pristine Ru(0001), N atom (in H3N2; bonded to H and N, and to 2 Ru of the surface) of the adsorbed product of the step N2H4 → NHNH2* + H* (N2H4 dissociates at a bond to H), coverage 0.99 per nm² | r2SCAN ΔSCF on r2SCAN+rVV10 geometries (remark: the product may have lower forms) | binding energy Eb of the nitrogen 1s level with respect to the Fermi energy after calibration to one experimental line: 399.22 eV